crystal & space group & method & electron effective mass [mₑ] \\
\hline
Zn2HgS3 & P1 & HSE & 0.19 \\